Calculated properties

zinc-blende GaP (F-43m), Cu on Ga's site, charge -1, spin 1/2, about C1 symmetry, nucleus: P with 1 Cu at 2.29 Å and 3 Ga at 2.32 to 2.35 Å, 2.29 Å from the atom with the most spin
functional: HSE06 hybrid DFT
remark: the isotropic part lacks core polarization
³¹P HFC A_xx (principal value of smallest magnitude): 22.7 MHz
intermediate-magnitude principal value of the ³¹P hyperfine tensor: 24.6 MHz
strongest principal phosphorus-31 hyperfine coupling: 82.8 MHz

amorphous In-Ga-Zn-O (In:Ga:Zn = 3:1:1), O atom (bonded to 3 In and 1 Zn at 2.03 to 2.30 Å), pristine, quenched model 7
functional: r²SCAN with semicore states
remark: such values missed their lab check; a learned potential made the glass
¹⁷O quadrupole coupling C_Q (eQV_zz/h): 3.42 MHz

amorphous In-Ga-Zn-O (In:Ga:Zn = 3:1:2), O atom (neighbours Ga at 1.85 Å (which has 3 O), Zn at 1.99 Å (4 O), In at 2.22 Å (6 O); 2.9 Å from the defect) at an O vacancy with one H 3.6 Å away (charge 0; as H on metal; the missing O was bonded to 3 In and 1 Ga; the metals nearest to the vacant site are Zn at 1.7 Å, Ga at 1.8 Å, In at 2.5 Å, Zn at 2.9 Å and Zn at 3.5 Å)
functional: LAK on r²SCAN geometries
remark: not checked against measurements; a learned potential made the glass; this form is never the stable one in HSE06
isotropic hyperfine interaction constant of the ¹⁷O nucleus: -53.0 MHz
¹⁷O hyperfine tensor eigenvalue closest to zero: -42.6 MHz
¹⁷O hyperfine tensor eigenvalue of second-largest magnitude: -43.0 MHz
principal ¹⁷O hyperfine coupling constant of largest magnitude: -73.4 MHz

InP, P vacancy, in the q = +3 charge state
functional: PBEsol (partly with r²SCAN force constants) + T-matrix
remark: not checked against measurements; the defect's scattering is probably a little low; a charged defect's resonance can depend on the cell's size; a lower structure may have been missed; this charge state may not be the stable one
f_res,min from the phonon scattering phase shifts, sharp or broad resonance: 1.6 THz

alpha-Al2O3 (R-3c, no. 167), (Mg_Al–C_Al) defect complex, charge +3, C1 symmetry, local vibrational mode: the highest of 3, mainly a stretch of O-C
functional: r2SCAN meta-GGA
remark: its lab check passed, but had no case like this; the ground state's spin is unsure
harmonic isotope shift ν(¹³C) − ν(¹²C) for substitution of the defect C atom: -41.2 cm^-1
Δω_harm (¹⁶O → ¹⁸O at an O site 1.28 Å from the defect C): -15.4 cm^-1

first-order saddle point on the gas-phase ligand-exchange pathway from RhCl3 + SiH2Cl2 to RhHCl2 + SiHCl3, singlet reaction channel
functional: ωB97X-D3(BJ)
absolute value of the imaginary frequency: 46 cm^-1
Rh–Si bond length (additional bond between the reactants): 2.19 Å
Mayer bond order of the extra rhodium–silicon bond connecting the two reactant fragments: 0.94
Rh–H bond length (additional bond between the reactants): 1.78 Å
Mayer bond order of the extra rhodium–hydrogen bond connecting the two reactant fragments: 0.34
Hirshfeld partial charge summed over the first reactant's atoms: -0.39 e

near-interface hydrogen interstitial in a-HfO2/ML-MoS2, site 0.4 Å deep in the MoS2 monolayer from interface 2, bound to 1 O (charge +1) or to 1 S (charge -1)
functional: HSE06+D3(BJ)
remark: one site in one model; this method missed its lab check
isotropic Mo-95 hyperfine coupling constant of the atom with the largest spin density, charge state 0: 40.8 MHz

CH3CHOH adsorbed on the (0001) surface of Ru precovered with 3.1 Me-amd per nm², 1.59 nm² cell, Me-amd: N,N'-dimethylacetamidinate
functional: optB88-vdW//rev-vdW-DF2
remark: the same calculation in rev-vdW-DF2 missed its lab check on clean surfaces
ΔE_form with CH4, H2O and H2 gases as the energy reference: 2.07 eV

non-crystalline Ga2O3, O atom (bonded to 4 Ga; 3.41 Å from the defect) at interstitial H (charge -1; as a hydroxyl; nearest metals Ga at 2.4 Å, Ga at 2.6 Å, Ga at 2.8 Å, Ga at 2.8 Å and Ga at 2.9 Å)
functional: HSE06 on r²SCAN geometries
remark: such values missed their lab check; a learned potential made the glass; metals trap two of the electrons
¹⁷O quadrupole coupling C_Q (eQV_zz/h): 2.32 MHz

SiO2(101) (α-cristobalite, 4.9 single silanols/nm²), reaction O-H* + Ge2H6 → O-GeH3* + GeH4 (first ligand exchange; GeH3 = germyl), 1.63 nm² surface cell
functional: transition-state theory on r²SCAN+rVV10
remark: this method missed its lab check on barriers
log10(k/s⁻¹) from the adsorbed state at 300 °C: -5.1
log10(k/s⁻¹) from the adsorbed state at 400 °C: -2.7

amorphous indium gallium oxide with an atomic In:Ga ratio of 1:5, In atom (neighbours O at 2.11, 2.14, 2.17, 2.17, 2.20 and 2.35 Å; nearest metal Ga at 3.17 Å), pristine, quenched model 8
functional: HSE06 ΔSCF on r²SCAN geometries
remark: not checked against measurements; a learned potential made the glass
ΔBE(In 3d) relative to the In mean in the defect-free film: -0.28 eV

amorphous indium gallium oxide with an atomic In:Ga ratio of 3:1, Ga atom (bonded to 4 O; 3.02 Å from the defect) at an O vacancy holding two H (charge 0; as two H on metals; the missing O was bonded to 2 In and 2 Ga; nearest metals Ga at 1.8 Å, In at 2.3 Å, Ga at 2.5 Å, In at 2.6 Å and Ga at 3.5 Å)
functional: LAK on r²SCAN geometries
remark: such values missed their lab check; a learned potential made the glass
nuclear quadrupole coupling constant C_Q of ⁷¹Ga: -12.9 MHz

monoclinic HfO2 (P21/c, no. 14), (Li_i–Y_Hf) defect complex, lowest-energy structure taken separately for each charge
functional: HSE06 hybrid DFT
remark: not checked against measurements
P_min (q = 0), lowest principal value of the elastic dipole tensor P_ij (P > 0 for expansion): 7.2 eV
P_2 (q = 0), elastic dipole tensor eigenvalue with P_1 ≤ P_2 ≤ P_3 (positive for expansion): 10.2 eV
maximum eigenvalue of the elastic dipole tensor P_ij for q = 0 (positive = expansive): 18.8 eV

H/Si(001)-(2×1), H-covered everywhere but the reaction site, reaction SiCl4(g) → SiCl3* + Cl* (dissociative adsorption) at neighbouring atoms of two dimers in one row (bare Si and bare Si), surface cell area 2.36 nm²
functional: rev-vdW-DF2//r²SCAN+rVV10
remark: r2SCAN+rVV10 missed its lab check on barriers
activation barrier from the adsorbed state: 0.25 eV
saddle-point energy relative to the separated reactants: -0.14 eV
activation energy of the reverse reaction: 2.54 eV
energetic span δE, max(E_j − E_i) with state j after state i: 0.25 eV

bare GaN(10-10), ordered monolayer of the phosphonic acid C2H7O3P (R-PO(OH)2 → RPO3H* + H*, R = ethyl, H* on a surface anion), 2.43 molecules per nm², 2 per cell
functional: rev-vdW-DF2
remark: this kind of calculation missed its lab check; protons moved, so the layer isn't quite the equation's product
SAM thickness (uncoated surface's top atom to molecules' top atom, H atoms excluded): 4.1 Å

AlN(0001), with NH2 on three in four of the top Al atoms and NH3 on the rest, recoil ejection of H from the surface, kick along the outward normal to the H atom, which has 1 H-N bond to the surface and is outermost, 1.00 nm² cell at 0 K
functional: r2SCAN meta-GGA
H–N bond length to the surface before the recoil: 1.01 Å
Bader charge on the kicked H atom before the kick: 0.43 e
mean partial charge from Bader analysis on the nitrogen attached to it before momentum transfer: -1.60 e

ZrO2 (polar orthorhombic Pca2₁) doped with In on 6.25% of the cation sublattice and charge-balanced by vacancies on 1.56% of O sites, ε = +2% (biaxial), (111) film, Zr30In2O63 SQS supercell, uniform P reversal along the tetragonal-mediated path
functional: DFT (PBEsol)
remark: not checked against measurements
energy of the polarization-reversed state with respect to the starting state, for a fixed dopant arrangement: -3.9 meV per formula unit
half of the polarisation reversal 2P_s along the c-axis: 45.0 μC cm⁻²

the aqueous cleavage of the Al-N bond of AlCl2(H2O)-NH2 (a cluster model of AlN) by HF, 3 further explicit waters, etchant at 1 mol/L, a path on which the metal first binds the new group
functional: r²SCAN-D4/SMD//B3LYP-D4
remark: this method missed its lab check; the metal has fewer neighbors than in many solids, so may react far more easily than its film; the metal may hold too few waters; ωB97M-V's barriers on metals are below measured ones
ΔG‡ at 25 °C (maximum rise in G from the reactants or any prior minimum): 57.6 kJ/mol
lg(k/s⁻¹) per bond from Eyring theory at 25 °C and c(etchant) = 1 mol/L: 2.7

wurtzite BeO, B_Be, charge state +1, C_3v symmetry
functional: PBEsol at r²SCAN's lattice
interatomic distance d_B–O from the defect B, averaged over 4 adjacent O atoms: 1.509 Å

(2×1)-reconstructed Ge(100) surface with each dimer atom capped by a single H, etch step (*Ge)2(*GeH)Ge• + F2(g) → (*Ge)2(*GeH)GeF + F(g) (the dangling bond taking F from F2), 1.28 nm² supercell
functional: HSE06-D3(BJ)//r²SCAN+rVV10 with a ωB97M-V cluster correction
remark: r2SCAN+rVV10 missed its lab check on barriers; no saddle was found; other bonds change too; semilocal DFT tends to lower or remove radicals' barriers
overall E_a (max. rise from any state to a later one, incl. desorption): 3.30 eV

elementary step AlFI2* + * → AlI2* + F* on NiAl(100) with Al termination
functional: harmonic transition-state theory on optB88-vdW//rev-vdW-DF2
remark: the same calculation in rev-vdW-DF2 missed its lab check on barriers
log10 of the forward rate constant in s⁻¹ at 200 °C: 8.1
log10 of the forward rate constant in s⁻¹ at 300 °C: 8.9
log10 of the forward rate constant in s⁻¹ at 400 °C: 9.4
log10 γ at 300 °C, γ = reaction probability per gas-surface collision: 0.0

amorphous MgAl2O4, one Kr atom, at one cell's lowest site, centred 2.31 Å from the nearest atom of the undisturbed glass, closest contact Kr to Mg 2.60 Å, at rest
functional: r²SCAN+rVV10
remark: a learned potential made the glass; bonds of the glass change
highest harmonic vibrational wavenumber of the guest in the rigid glass: 170 cm^-1
rigid-host harmonic frequency ω of guest mode 2 (in descending order of frequency): 140 cm^-1
3rd highest harmonic vibrational wavenumber of the guest in the rigid glass: 90 cm^-1

GaAs, (O_As–Mg_Ga) defect complex, charge state 0, Cs symmetry
functional: HSE06 at r²SCAN's lattice
mean O–Ga distance over 2 neighbors of the defect O atom in a 64-site cell with one k-point: 1.958 Å
bond length r(Mg–O) at the defect centre (64-site cell, one-point Brillouin-zone sampling): 2.012 Å

second transition state in the aqueous cleavage of the Si-Si bond of Si(OH)2-Si on an edge of a ten-atom cage cut from silicon and capped with H, as on a (100) face (a cluster model of silicon) by F⁻ with NH4⁺, 3 further explicit waters, etchant at 1 mol/L, its parts already together, associative path; at this point: Si-Si breaks
functional: ωB97M-V/SMD//B3LYP-D4
Wiberg bond index of the Si–Si bond to the leaving group: 0.34
net atomic charge of the silicon centre from intrinsic atomic orbitals: 1.47 e
q_IAO(leaving Si): -0.36 e

missing Si atom close to the Si3N4/Si(111) heterointerface, on the Si side, 3.7 Å from interface 1, site with 4 Si nearest neighbors, Fermi level at the Si valence band maximum, Si reservoir
functional: r2SCAN meta-GGA
remark: one site in one model; the defect moves or rebonds away from this site; not checked against measurements
ΔE_f, charge state +1: 2.56 eV
ΔE_f, charge state 0: 1.67 eV
ΔE_f, charge state -1: 2.33 eV
ΔE_f, charge state -2: 3.50 eV

reaction Cu(dmap)2* → Cu(CH3N(CH2)CH2CH(CH3)O)(dmap)* + H* on Al/Cu-terminated θ-CuAl2(101), dmap: 1-dimethylamino-2-propoxide
functional: harmonic transition-state theory on r²SCAN+rVV10//rev-vdW-DF2
remark: the same calculation in rev-vdW-DF2 missed its lab check on barriers; a bond is so stretched that an adsorbate may be little more than its pieces; it probably has a faster way to split
log10 of the forward rate constant in s⁻¹ at 200 °C: -8.0
log10 of the forward rate constant in s⁻¹ at 300 °C: -4.5
log10 of the forward rate constant in s⁻¹ at 400 °C: -2.0

amorphous In-Ga-Zn-O (In:Ga:Zn = 4:2:3), In atom (with a share of the trapped electrons; neighbours O at 2.05, 2.16, 2.20, 2.31 and 2.42 Å; nearest metal Zn at 2.98 Å; 2.14 Å from the defect) at an O vacancy with one H 3.4 Å away (charge -1; as H on metal; the missing O was bonded to 1 In, 1 Ga and 2 Zn; the metals nearest to the vacant site are In at 1.4 Å, In at 2.1 Å, In at 2.1 Å, Zn at 3.0 Å and Ga at 3.4 Å)
functional: LAK on r²SCAN geometries
remark: such values missed their lab check, which had only other elements; a learned potential made the glass; metals trap two of the electrons, and in HSE06 such forms are almost never as stable as charge +1
QCC C_Q for In-115: -210 MHz
quadrupolar asymmetry parameter η_Q: 0.34

OsAl (Pm-3m), free-standing 1.12 nm thick (111) film, 13 atomic layers, both faces Al-terminated
functional: RPBE on rescaled r²SCAN geometries
remark: this method missed its lab check on elements' work functions
Φ: 4.64 eV

InGaZnO4 (P2/m, no. 10), (W_In–Hf_In) defect complex, ordered cation sublattice, on the In site of 6 O neighbours (2.19 Å mean bond length) and the In site of 6 O neighbours (2.19 Å mean bond length), net spin 1 μB at +3, 2 μB at +2, in a metastable state at +2
functional: HSE06 hybrid DFT
remark: the pair isn't bound at some charges; such barriers missed their lab check, and real ones can be far lower
classical e⁻ capture barrier (CCD curve crossing, q_initial = +3): 0.08 eV
classical hole capture barrier at charge +2 from the configuration coordinate diagram: 1.10 eV

a-HfO2 on a-InGaZnO4, O atom (bonded to 4 Hf at 2.20 to 2.46 Å; 1.3 Å from the defect's centre; 3.0 Å into the amorphous HfO2 from the interface) at an O vacancy (charge +2; 3.7 Å into the amorphous HfO2 from the interface) in a stack
functional: HSE06 hybrid DFT
remark: one small model of the interface; includes a wider rearrangement of the stack
ground-state intrinsic atomic orbital (IAO) charge on the oxygen atom: -0.83 e

SiO2 on Si(001) (model 3), Si dangling bond (backed by three Si, a centre of the Pb family) near the interface, 0.9 Å into the Si from interface 1, total charge 0, reaction: Si-H + HF → Si-F + H2
functional: HSE06 hybrid DFT
remark: one path at one site in one model; not checked against measurements
initial-state energy relative to the isolated neutral passivated site and gas-phase HF: -0.15 eV
E_TS − [E(neutral passivated site) + E(HF, gas)]: 1.47 eV
reaction energy from isolated reactants to isolated products: -0.76 eV

dissociation step *CCHCHCHCO → *CHCHCHC + *CO on the (100) facet of Rh
functional: r²SCAN+rVV10//rev-vdW-DF2
remark: the same calculation in rev-vdW-DF2 missed its lab check
activation energy (E_a) relative to the adsorbed reactant state: 0.44 eV